Simulation summary

formula & symmetry & theory & remark & energy of mixing from ScTi3As2 and ScTi3P2 in the I4mm structure [meV/atom] \\
\hline
ScTi3AsP & Amm2 & MS-PBEl & doubtful: it includes the strain energy of another functional's geometry & 7.917 \\